We ran PBEsol with Hubbard-I f levels on orthorhombic neodymium rhodium germanide (Nd$_3$Rh$_2$Ge$_2$) (space group No. 57) and found that its computed Hubbard-I band gap, where it vanishes or is determined by a 4f level is 0.00 eV.